First-principles data

[HSE] Hf on In's site with added H near the interface of amorphous HfO2 on amorphous In3GaZn2O8, 3.1 Å into the amorphous In3GaZn2O8 from interface 1 (remark: one site in one model; shallow levels aren't counted): stable defect charge from VBM to CBM of amorphous In3GaZn2O8 = 2 e
[HISS] Hf_In point defect close to the interface of amorphous Al2O3 on amorphous In3GaZn2O8, distance from interface 1 into the amorphous In3GaZn2O8: 2.4 Å (remark: one site in one model; shallow levels aren't counted): stable defect charge from VBM to CBM of amorphous In3GaZn2O8 = 1 e